| Crystal | System | Functional | Remark | Equilibrium trap charge state with EF at Ev of a-InGaZn4O7 [e] | Stable charge state with the Fermi level at the conduction band minimum of a-InGaZn4O7 [e] |
|---|---|---|---|---|---|
| Al substituting for Hf near the a-HfO2/a-InGaZn4O7 interface | 1.0 Å into the amorphous HfO2 from interface 1, at a site bonded to 5 O | HSE06 hybrid DFT | one site in one model; shallow levels aren't counted | 1 | -1 |
| N on O's site near the interface of amorphous Al2O3 on amorphous InGaZn4O7 | 6.4 Å into the amorphous InGaZn4O7 from interface 1, at a site bonded to 1 Ga + 1 In + 2 Zn | HISS | one site in one model; shallow levels aren't counted; a nearby site is lower; a lower state of another sort isn't counted; includes a wider rearrangement of the stack; a more oxidized form may be more stable | 5 | -1 |